Calculated properties

Calculations on holes in Y2MoO6 (C2/c) with HSE06 with spin–orbit coupling yield a thermopower at 900 K for a doping level of 1e+18 cm⁻³ of 705 μV/K, a thermopower at 900 K for a doping level of 1e+19 cm⁻³ of 506 μV/K, a thermopower at 900 K for a doping level of 1e+20 cm⁻³ of 307 μV/K and a thermopower at 900 K for a doping level of 1e+21 cm⁻³ of 100 μV/K. With r²SCAN, we obtain for NbInS2 (P-6m2, #187) a ΔSC of 0.37 meV, a relative spread of the superconducting gap of 100 %, a λL of 82 nm, a coherence length in the superconducting state of 140 nm, a phonon-enhanced Sommerfeld coefficient of 6.9 mJ/(K² mol of formula units) and a sum of the spin-up and spin-down DOS at the Fermi energy of 0.43 per eV per atom.